DFT results

Crystal & Symmetry & Case & Method & Remark & Result \\
\hline
amorphous SiO2 with 4.1 OH per nm² & - & reaction O-H* + Ru(EtCp)(dmpd) → O-Ru(EtCp)* + Hdmpd (Ru(EtCp)(dmpd) = (2,4-dimethylpentadienyl)(ethylcyclopentadienyl)ruthenium) at a full inhibitor layer of acetic acid (bound by AcOH + OH* → C2H3O2* + H2O; 3.4 per nm²), less one molecule per cell,, 1.45 nm² cell, gas at 10 Pa & transition-state theory on rev-vdW-DF2//r²SCAN+rVV10 & not checked against measurements; one patch of a glass that a learned potential made; the slab has a lower form; with estimated vibrations & Arrhenius activation energy at 250 °C, relative to the adsorbed state 1.39 eV; log10 of the surface reaction rate constant relative to the adsorbed state, k in s⁻¹, T = 250 °C 0.2; log10 of the backward rate constant (s⁻¹) at 250 °C 4.2; Arrhenius activation energy for desorption of the gaseous product at 250 °C 1.20 eV; log10 k_des (k_des in s⁻¹) for the gaseous product at 250 °C 8.1; log10 of the reaction probability per impingement at T = 250 °C -13.0 \\
sp²-bonded amorphous BN & - & reaction B-N + NH3 → B-NH2 + H-N of one molecule with one B-N bond, for one representative 1.47 Å B–N bond, attacked B coordinated by 3 N, leaving N by 3 B, at 110° and 122° to the breaking bond & rev-vdW-DF2 on r²SCAN+rVV10 geometries & not checked against measurements; the glass is a bond-switching model; other bonds change too & energy of the pre-reaction complex relative to the gas-phase molecule and the bare glass -0.88 eV \\
cubic InP & F-43m, No. 216 & N-for-P substitution (NP), 1 × 10²⁰ neutral defects per cubic centimeter & PBEsol (partly with r²SCAN force constants) + T-matrix and Boltzmann transport & the same calculation in r2SCAN missed its lab check & lattice thermal conductivity κ_L at 200 K 50.8 W/m·K; lattice thermal conductivity κ_L at 400 K 24.6 W/m·K; lattice thermal conductivity κ_L at 600 K 15.1 W/m·K \\
the gas-phase ion-pair formation e⁻ + PH2(OEt) → PH2⁻ + OEt⁺ (rearranged) + e⁻ & - & - & B2GP-PLYP-D3(BJ)//ωB97X-D3(BJ) & not checked against measurements & thermochemical reaction threshold ΔE(0 K) 8.52 eV \\
Mo(NMe2)4 adsorbed on Si(100)-(2×1), with one OH and one H on each dimer, and every OH on the same side of the row & - & non-dissociative adsorption, θ = 0.85 nm⁻² & r²SCAN+rVV10 & the gap nearly closes, so it's sensitive to the cell and method & net Bader charge of the adsorbate 0.11 e; shift in the local vacuum level above the surface upon adsorption -0.64 eV \\
ion-pair production in the gas phase (e + TiO(OH)2 → TiO(OH)⁺ + OH⁻ + e) & - & - & PBE0-D3(BJ)//ωB97X-D3(BJ) & not checked against measurements & thermochemical reaction threshold ΔE(0 K) 10.71 eV \\
gaseous CFI3 & - & name: fluorotriiodomethane & r²SCAN-D4//ωB97X-D3(BJ) & not checked against measurements & adiabatic ionisation potential (AIP) for forming the rearranged cation 8.95 eV; EA_v 1.49 eV; EA_adiab 2.38 eV; vertical detachment energy (VDE) of the anion 2.55 eV \\
clean Ru(0001) & - & reaction Ta(NMe2)5 → Ta(NMe2)4* + NMe2* (Ta(NMe2)5 = pentakis(dimethylamido)tantalum) at a full inhibitor layer of bis(dimethylamino)dimethylsilane (bound by SiMe2(NMe2)2 → SiC6H17N2* + ½ H2; 1.9 per nm²), lateral cell area 1.57 nm², under 10 Pa of gas & transition-state theory on rev-vdW-DF2//r²SCAN+rVV10 & not checked against measurements; a product has no bond to the surface, and might desorb; an unconfirmed saddle; the inhibitors move aside, over an unknown barrier; the product can fall back, so it assumes a further step that takes 1 s; with estimated vibrations & log10(net TOF / s⁻¹) at 150 °C, without competing reactions -30.7; log10(net TOF / s⁻¹) at 250 °C, without competing reactions -27.7; log10(net TOF / s⁻¹) at 350 °C, without competing reactions -26.3 \\
gas-phase reaction Hf(NMe2)3(StBu) → Hf(NMe2)3(SH) + Me2C=CH2 & - & - & ωB97M-V//PBE0-D3(BJ) & not checked against measurements & reaction enthalpy at 298 K 64.2 kJ/mol; Gibbs free energy change of the reaction at 298 K and 1 bar 5 kJ/mol; Gibbs free energy change of the reaction at 500 K and 1 bar -37 kJ/mol; Gibbs free energy change of the reaction at 700 K and 1 bar -79 kJ/mol \\
bixbyite In2O3 & Ia-3, No. 206 & Pt at an interstitial site (Pt_i), in the most stable geometry along its diffusion pathway & r2SCAN & depends on the cell's size; not checked against measurements & relaxation volume at charge +2, Fermi level at the top of the valence band 16.0 Å3; relaxation volume for q = +2, E_F at the CBM 26.8 Å3 \\
gas-phase reaction AlMe2(SH) → AlMe2 + SH & - & - & PBE0-D3(BJ) & not checked against measurements & bond dissociation enthalpy (BDE) at 298 K 400.1 kJ/mol; reaction entropy at 298 K and 1 bar 143 J/(mol K) \\
exchange reaction RhF6(g) + AlH3(g) → RhHF5(g) + AlH2F(g) & - & - & ωB97M-V//ωB97X-D3(BJ) & not checked against measurements; a species has a lower, rearranged form & enthalpy of reaction at 298 K -261.0 kJ/mol; reaction Gibbs energy Δ_rG at 100 °C and 1 bar -281.3 kJ/mol; reaction Gibbs energy Δ_rG at 200 °C and 1 bar -286.4 kJ/mol; reaction Gibbs energy Δ_rG at 300 °C and 1 bar -291.3 kJ/mol; reaction Gibbs energy Δ_rG at 400 °C and 1 bar -296.3 kJ/mol \\
aqueous reaction of [Ag(H2O)5]⁺ with NH3 to form [Ag(NH3)(H2O)3]⁺ and 2 H2O & - & - & DLPNO-CCSD(T)/CBS//B3LYP-D4 plus ωB97M-V/SMD solvation with no outer waters & the same calculation in ωB97M-V/SMD missed its lab check; the method's mean absolute error on like measurements is 9.5 log units; a structure keeps a stray imaginary mode & common logarithm of the equilibrium binding constant at 25 °C 8.0 \\
Mo(C6H6)2 adsorbed on TiN(111), with a full layer of O in the places of the next N, and H on one O in three & - & coverage 1.08 per nm², intact & r²SCAN+rVV10 & an idealized termination & deformation energy of the substrate 0.02 eV; E_def(adsorbate) 0.02 eV; interaction energy of the deformed adsorbate and surface -1.02 eV; adsorption energy contribution from nonlocal vdW correlation -0.57 eV \\
NiSi & Pnma, No. 62 & Ag-for-Ni substitution (AgNi) & RPBE & not checked against measurements & formation energy above that of the most favorable Ag site, at the Ni-rich extreme where the formation energy of a native defect falls to zero 1.84 eV; formation energy above that of the most favorable Ag site, at the Si-rich extreme where the formation energy of a native defect falls to zero 0.00 eV; ΔE_f relative to the most stable Ag site (midpoint chemical potentials) 0.00 eV \\
incoming O atom adsorbed on Mo(110) with 5.3 C per nm² already on the surface & - & periodic surface cell of 1.12 square nanometres & rev-vdW-DF2 & the surface itself rearranges; the layer rearranges into a lower form than its reference & net Bader charge of the adsorbate -1.08 e; ΔΦ (after minus before adsorption) -0.01 eV; highest harmonic wavenumber of the adsorbate 506 cm-1 \\
Rh(C2H4)Cp adsorbed on Al/Rh-terminated RhAl(110) & - & - & RPBE//rev-vdW-DF2 & the same calculation in rev-vdW-DF2 missed its lab check & formation energy relative to Rh(s), CH4(g) and H2(g) 9.03 eV \\
AlNi & Pm-3m, No. 221 & F at an interstitial site (F_i), F absorbed from F2 gas into its preferred site, coordinated to 2 Al and 2 Ni & r²SCAN+rVV10 on rescaled r²SCAN geometries & not checked against measurements & solution energy E_sol excluding zero-point energy 0.07 eV; heat of solution with the ZPE correction calculated in r2SCAN 0.10 eV \\
amorphous Al2O3 film surface with an areal OH density of 7.2/nm² & - & MoCl5 adsorbed on a full inhibitor layer of acetic acid (bound by AcOH + OH* → C2H3O2* + H2O; 5.4 per nm²), lateral cell area 1.11 nm², under 10 Pa of gas & transition-state theory on optB88-vdW//r²SCAN+rVV10 & not checked against measurements; one patch of a glass that a learned potential made; the reference layer relaxed to a lower form; the slab has a lower form; with estimated vibrations & log₁₀ of the equilibrium fractional surface coverage of the undissociated molecule at 400 °C, reactions excluded -6.8 \\
amorphous indium gallium zinc oxide with an atomic ratio of In:Ga:Zn = 1:3:6 & - & O atom (neighbours Ga at 1.88 Å (which has 4 O), Zn at 1.98 Å (4 O), Zn at 2.10 Å (4 O), In at 2.25 Å (5 O)), non-defective cell, melt-quench realization 2 & HSE06 ΔSCF on r²SCAN geometries & not checked against measurements; a learned potential made the glass & oxygen 1s core-level binding energy minus its mean value in the film without defects 0.49 eV \\
two-atom system of uncharged Si and Ti in free space & - & lowest state identified, atoms colliding head-on, vs. initial relative kinetic energy & scalar-relativistic MP2 & not checked against measurements; less sure, as one determinant describes the pair poorly & minimum internuclear distance at a collision energy of 100 eV 0.926 Å \\
the gas-phase reaction GaH2Cl → GaH2 + Cl & - & - & ωB97M-V//PBE0-D3(BJ) & not checked against measurements & bond dissociation enthalpy (BDE) at 298 K 444.9 kJ/mol; Gibbs free energy change of the reaction at 298 K and 1 bar 408 kJ/mol; Gibbs free energy change of the reaction at 500 K and 1 bar 382 kJ/mol; Gibbs free energy change of the reaction at 700 K and 1 bar 356 kJ/mol \\
Pt2Mo-type Ni2V & Immm, No. 71 & - & PBEsol & not checked against measurements & spin-summed Fermi surface area 45.7 Å⁻²; ⟨v_F⟩ 3.97 ×10⁵ m/s; electronic density of states at the Fermi energy, N(E_F) 0.856 states/(eV atom) \\
Al2Pt & Fm-3m, No. 225 & C1 (fluorite) structure, fully relaxed tensile deformation in the [110] direction & PBEsol & - & Cauchy stress at 1% tensile strain 1.27 GPa; Cauchy stress at 2.5% tensile strain 3.35 GPa; Cauchy stress at 5% tensile strain 7.20 GPa; Cauchy stress at 7.5% tensile strain 11.2 GPa; Cauchy stress at 10% tensile strain 14.9 GPa; Cauchy stress at 12.5% tensile strain 18.2 GPa \\
TiC(100) (clean surface) & - & butanethiol adsorbed, 1.21 nm² periodic slab model & transition-state theory on r²SCAN+rVV10 & not checked against measurements & Arrhenius activation energy of molecular desorption at 250 °C 0.93 eV; log10 of the attempt frequency for molecular desorption in s⁻¹ at 250 °C 17.5; log10 k_des (k_des in s⁻¹) for desorption of the intact molecule at 150 °C 6.4; log10 k_des (k_des in s⁻¹) for desorption of the intact molecule at 250 °C 8.6; log10 k_des (k_des in s⁻¹) for desorption of the intact molecule at 350 °C 10.0; log10 k_des (k_des in s⁻¹) for desorption of the intact molecule at 450 °C 11.0 \\
Pt2Si & I4/mmm, No. 139 & Si antisite on the Pt site (SiPt) & r²SCAN + dilute-defect thermodynamics & not checked against measurements & effective energy of formation of the defect at low temperature, stoichiometric crystal 2.87 eV \\
amorphous SiC:H with a hydrogen content of 42 at.% (simulation cell Si40C44H60) & - & reaction Si-C + H2 → Si-H + H-C of one molecule with one Si-C bond, single typical site: bond length 1.88 Å, Si under attack with 1 H and 3 C neighbors, departing C with 2 H and 2 Si neighbors at 108°, 111° and 112° to the bond & PBE0-D3(BJ) on r²SCAN+rVV10 geometries & barely checked against measurements; the glass is a bond-switching model; other bonds change too; probably about 0.2 eV too low, to judge by coupled cluster on molecules & transition-state energy relative to the gas-phase molecule and pristine glass 2.77 eV; activation energy relative to the molecule's lowest-energy state next to the bond 2.64 eV \\
aqueous Si(OH)2-O in the ring Si(OH)2O(SiH2O)3 & - & unreacted, with the bond to be attacked shown as a dash & ωB97M-V/SMD//B3LYP-D4 & - & bond order (Wiberg) of the Si–O linkage to the departing fragment 0.71; IAO partial charge of the central Si 1.97 e; partial charge on the leaving oxygen from intrinsic atomic orbital analysis -1.02 e; orbital energy of the HOMO -10.744 eV; LUMO energy level (E_LUMO, potentially a diffuse state) 0.690 eV \\
N dangling bond (backed by two Si) with Se in place of the N near the interface of SiO2 on Si3N4 & - & in the amorphous Si3N4, 6.0 Å away from interface 2 & r2SCAN & one site in one model; shallow levels aren't counted & stable charge state at the a-Si3N4 VBM 1 e; equilibrium defect charge in the n-type limit, E_F = E_C of amorphous Si3N4 0.00 e \\
surface reaction MoO(NH)Cl3(ads) + H(ads) → MoO(NH)Cl2(ads) + HCl(ads) on Mo/N-terminated β-Mo2N(001) & - & - & optB88-vdW//rev-vdW-DF2 & the same calculation in rev-vdW-DF2 missed its lab check; a much lower path may exist; only an estimate, as no saddle converged & E_TS − E_IS, with the reactants adsorbed separately as the initial state 1.81 eV \\
wurtzite AlN & P63mc & C on Al's site, charge -1, atom: N with 1 C at 1.59 Å and 3 Al at 1.91 to 1.93 Å, 1.6 Å from the defect & HSE06 ΔSCF on r²SCAN geometries & such values missed their lab check & N 1s XPS chemical shift relative to the defect-free host 0.13 eV \\
single interstitial W atom in a-Ta75Si25 & - & optimized from starting points in the largest free-volume pockets, avg. over sites & r2SCAN & not checked against measurements; a learned potential made the glass & dissolution energy relative to bulk W 1.50 eV \\